CH$_{3}$NCH$_{2}$* → CH$_{2}$NCH$_{2}$* + H* on the Si-terminated tetragonal MoSi$_{2}$(112) surface / rev-vdW-DF2 (remark: not checked against measurements) / reaction energy for separately adsorbed reactants and products: -0.43 eV
clean m-HfO$_{2}$(001), etch step SF4(g) → F (on 1 Hf) + F (on 2 Hf) + SF2 (on 1 O) (SF4 breaking its S-F bond), 1.06 nm² surface cell / ωB97M-V//r2SCAN+rVV10 (remark: not checked against measurements; the surface is metastable, as it has a lower form) / energy of reaction, separated reactants to product: -5.06 eV
reaction Al(CH3CH(CH2)CH3)3* → Al(CH3CH(CH2)CH3)2* + CH3CH(CH2)CH3* on Al-terminated RuAl(100) / optB88-vdW//rev-vdW-DF2 (remark: this method puts whole depositions too far uphill) / reaction energy for separately adsorbed reactants and products: -0.06 eV
PF$_{2}$O* → PFO* + F* on Ir(111) / rev-vdW-DF2 (remark: not checked against measurements) / reaction energy for separately adsorbed reactants and products: 0.69 eV
the reaction CH2NH* → CH2* + NH* on Si-terminated C54-TiSi2(111) / optB88-vdW//rev-vdW-DF2 (remark: not checked against measurements) / reaction energy for separately adsorbed reactants and products: -0.27 eV
amorphous SiO2 with 4.1 OH per nm², reaction [C2F3O2]* + Ru(tmm)(CO)3 → [C2F3O2]Ru(tmm)(CO)2* + CO (Ru(tmm)(CO)3 = tricarbonyl(trimethylenemethane)ruthenium) at a full inhibitor layer of CF3COOH (bound by CF3COOH + OH* → C2O2F3* + H2O; 3.4 per nm²), less one molecule per cell,, 1.45 nm² cell / rev-vdW-DF2//r2SCAN+rVV10 (remark: not checked against measurements; one patch of a glass that a learned potential made; the slab has a lower form) / final-state energy with products adsorbed, relative to reactants at infinite separation: 1.18 eV / net reaction energy with reactants and products at infinite separation: 1.34 eV
Pt(111) bearing 0.9 terrace O per nm², etch step *Pt + *O → PtO(g) (the Pt is an adatom, and takes O from the terrace), 1.07 nm² surface cell / rev-vdW-DF2//r2SCAN+rVV10 (remark: not checked against measurements; its electronic state is in doubt; the product is barely a minimum) / ΔE$_{r}$ for forming the adsorbed products, before they desorb: 0.45 eV
elementary step ScBr$_{3}$* + AlI$_{2}$* → AlBrI$_{2}$* + ScBr$_{2}$* on Al/Sc-terminated Al$_{3}$Sc(111) / r2SCAN+rVV10//rev-vdW-DF2 (remark: this method puts whole depositions too far uphill) / reaction energy for separately adsorbed reactants and products: 0.75 eV
otherwise adsorbate-free Si(001)-2×1 at −3.0% in-plane strain, reaction SiH3* → SiH2* + H* (decomposition of an adsorbed fragment; the group's H moves to a surface Si atom that is three or more bonds from its site, and its Si atom bonds to a surface Si atom that is two bonds from its site) at the two atoms of one dimer (Si-SiH3 and Si-H), 2.22 nm² surface cell / r2SCAN+rVV10 (remark: not checked against measurements) / reaction energy to the product at the most stable site found: -0.96 eV
clean AlN(11$\bar{2}$0) surface, reaction Ga (adatom) + Al (top layer) → Ga (top layer) + Al (adatom) (an adatom's exchange into the top layer), 1.07 nm² surface cell / rev-vdW-DF2//r2SCAN+rVV10 (remark: not checked against measurements) / reaction energy, E(products) − E(reactants): 1.81 eV
Si$_{0.5}$Ge$_{0.5}$(100)-(2×1) slab with every dimer atom bonded to a single Cl, etch step (*Ge)2GeCl2 + H(g) → (*Ge)GeHCl2 + *Ge• (H• breaking the Ge-Ge back bond; once the site has reacted with 1 Cl2), at a site where one Ge atom starts bonded to Cl at 2.14, Cl at 2.25, Ge at 2.43, Ge at 2.53 Å, 1.22 nm² cell / RPBE//r2SCAN+rVV10 (remark: not checked against measurements; includes the strain of a crowded layer; one random arrangement of the alloy) / energy of reaction, separated reactants to product: -2.14 eV
Ru (0001), bare, reaction [C2H5O]* + Ru(chd)(CO)3 → [C2H5O]Ru(chd)(CO)2* + CO (Ru(chd)(CO)3 = tricarbonyl(1,3-cyclohexadiene)ruthenium) at a full inhibitor layer of ethanol (bound by EtOH → C2H5O* + ½ H2; 5.7 per nm²), less one molecule per cell,, 1.57 nm² supercell / r2SCAN+rVV10 (remark: not checked against measurements; a spectator ligand has slipped on or left its metal) / final-state energy with products adsorbed, relative to reactants at infinite separation: -2.19 eV / net reaction energy with reactants and products at infinite separation: -0.09 eV
the reaction SiClCH2CHCH2* → SiCH2CHCH2* + Cl* on Co/Si-terminated CoSi(100) / optB88-vdW//rev-vdW-DF2 (remark: not checked against measurements) / reaction energy for separately adsorbed reactants and products: 0.29 eV
amorphous Si$_{3}$N$_{4}$ with F and NH surface densities of 4.3 and 4.3 nm⁻², respectively, reaction HfCp(NMe2)3 → Hf(C5H5)(NMe2)2* + NMe2* (opening one of the surface's Si-N bonds; HfCp(NMe2)3 = (cyclopentadienyl)tris(dimethylamido)hafnium), 1.16 nm² supercell / r2SCAN+rVV10 (remark: not checked against measurements; its edge-sharing tetrahedra may be unusually reactive; one patch of a glass that a learned potential made; the slab has a lower form) / final-state energy with products adsorbed, relative to reactants at infinite separation: -1.10 eV
Cl transfer from adsorbed SiClOC(CH$_{3}$)(CHC(CH$_{3}$)(O)) to the Si-terminated (011) surface of MnP-type RhSi (lattice constants b < a < c) to form SiOC(CH$_{3}$)(CHC(CH$_{3}$)(O))* and Cl* / rev-vdW-DF2 (remark: not checked against measurements) / reaction energy for separately adsorbed reactants and products: 0.46 eV
hydroxylated m-ZrO$_{2}$($\bar{1}$11) with 4.5 bridging OH/nm², reaction MoCl5 → MoCl4* + Cl* at a full inhibitor layer of (dimethylamino)trimethylsilane (bound by SiMe3(NMe2) + H* → SiC3H9* + C2H7N; 3.0 per nm²), less one molecule per cell,, 1.33 nm² supercell / r2SCAN+rVV10 (remark: not checked against measurements; other bonds change too) / final-state energy with products adsorbed, relative to reactants at infinite separation: -1.89 eV
OH-covered Cu$_{2}$O(100) (5.6 bridging OH per nm²), a model for native Cu oxide, reaction Ru(tmm)(CO)3 → Ru(tmm)(CO)2* + CO (Ru(tmm)(CO)3 = tricarbonyl(trimethylenemethane)ruthenium) at a full inhibitor layer of acetylacetone (enol) (bound by Hacac + OH* → C5H7O2* + H2O; 2.8 per nm²), 1.43 nm² supercell / rev-vdW-DF2//r2SCAN+rVV10 (remark: not checked against measurements) / final-state energy with products adsorbed, relative to reactants at infinite separation: 2.62 eV / net reaction energy with reactants and products at infinite separation: 2.64 eV
CH$_{2}$N(ads) → CH$_{2}$(ads) + N(ads) on Al-terminated Al$_{3}$Ti(110) / optB88-vdW//rev-vdW-DF2 (remark: not checked against measurements) / reaction energy for separately adsorbed reactants and products: -0.37 eV
RhCl(PF$_{3}$)* → RhCl* + PF$_{3}$* on Rh(111) / optB88-vdW//rev-vdW-DF2 (remark: this method puts whole depositions too far uphill) / reaction energy for separately adsorbed reactants and products: 0.20 eV
dissociation of adsorbed CpH into adsorbed Cp and H on Al/Rh-terminated RhAl(110) / optB88-vdW//rev-vdW-DF2 (remark: not checked against measurements) / reaction energy for separately adsorbed reactants and products: 0.05 eV
the reaction NiCp(NO)* → Ni(NO)* + (Cp)* on Ni-terminated δ-Ni2Si(100) (axes b < a < c) / r2SCAN+rVV10//rev-vdW-DF2 (remark: this method puts whole depositions too far uphill) / reaction energy for separately adsorbed reactants and products: 0.34 eV
CH$_{3}$C(O)$_{2}$CHC(CH$_{3}$)O* → CH$_{3}$C(CH)O* + CH$_{3}$C(O)O* on Co(0001) / optB88-vdW//rev-vdW-DF2 (remark: not checked against measurements) / reaction energy for separately adsorbed reactants and products: -0.68 eV
Mo(CH$_{2}$CHCH$_{2}$)(CO)* → Mo(CO)* + CH$_{2}$CHCH$_{2}$* on Mo(321) / optB88-vdW//rev-vdW-DF2 (remark: this method puts whole depositions too far uphill) / reaction energy for separately adsorbed reactants and products: 0.14 eV
CH$_{2}$CN(ads) → CHCN(ads) + H(ads) on Si-terminated CoSi$_{2}$(111) / RPBE//rev-vdW-DF2 (remark: not checked against measurements) / reaction energy for separately adsorbed reactants and products: 0.15 eV
OH-terminated amorphous TiO$_{2}$ (4.1 OH nm⁻²), reaction O-H* + Hf(NMe2)4 → O-Hf(NMe2)3* + HNMe2 (Hf(NMe2)4 = tetrakis(dimethylamido)hafnium) at a full inhibitor layer of trimethoxy(propyl)silane (bound by Si(nPr)(OMe)3 + H* → SiC5H13O2* + CH4O; 2.0 per nm²), 1.46 nm² supercell / optB88-vdW//r2SCAN+rVV10 (remark: not checked against measurements; one patch of a glass that a learned potential made; other bonds change too) / final-state energy with products adsorbed, relative to reactants at infinite separation: -2.05 eV / net reaction energy with reactants and products at infinite separation: -1.16 eV
decomposition of surface-bound CCHCHCHC to surface-bound CHCHC and CHC on silicon-terminated Mo$_{3}$Si(110) / r2SCAN+rVV10//rev-vdW-DF2 (remark: not checked against measurements) / reaction energy for separately adsorbed reactants and products: -0.15 eV
WO(CH$_{3}$)Cl$_{3}$* → WOCl$_{3}$* + CH$_{3}$* on W(110) / rev-vdW-DF2 (remark: this method puts whole depositions too far uphill) / reaction energy for separately adsorbed reactants and products: -1.11 eV
otherwise H-covered Ge(001)-2×1 with its in-plane lattice constant strained by −3.0%, reaction Cl* + H* → HCl(g) (recombinative desorption; both atoms leave one Ge atom) with both atoms from the first of two neighbouring top atoms that aren't dimerised (GeH-Cl and GeH-H), 2.41 nm² surface cell / ωB97M-V//r2SCAN+rVV10 (remark: not checked against measurements) / reaction energy to the separated products: 1.55 eV / reaction energy, final state = products on the surface before desorption: 1.35 eV / energy needed to release the adsorbed product into the gas phase: 0.20 eV
OH-terminated amorphous Al$_{2}$O$_{3}$ (7.2 OH nm⁻²), reaction [C3H4F3S]* + MoCl5 → Cl* + [C3H4F3S]MoCl4 at a full inhibitor layer of CF3C2H4SH (bound by CF3C2H4SH + OH* → C3H4SF3* + H2O; 2.7 per nm²), less one molecule per cell,, 1.11 nm² supercell / HSE06-D3(BJ)//r2SCAN+rVV10 (remark: not checked against measurements; one patch of a glass that a learned potential made; the slab has a lower form) / net reaction energy with reactants and products at infinite separation: -0.67 eV
reaction Ru(dmbd)(CO)* → Ru(CO)* + dmbd* on Ru/Si-terminated CsCl-type RuSi(110), dmbd: 2,3-dimethylbutadiene / optB88-vdW//rev-vdW-DF2 (remark: this method puts whole depositions too far uphill) / reaction energy for separately adsorbed reactants and products: 1.03 eV
surface reaction CH$_{2}$NH* → CH$_{2}$N* + H* on the Si-terminated PtSi(011) surface (axes b < a < c) / rev-vdW-DF2 (remark: not checked against measurements) / reaction energy for separately adsorbed reactants and products: 0.24 eV
CH$_{3}$CH(ads) → CH$_{2}$CH(ads) + H(ads) on Si-terminated Mo$_{5}$Si$_{3}$(110) / rev-vdW-DF2 (remark: not checked against measurements) / reaction energy for separately adsorbed reactants and products: -0.09 eV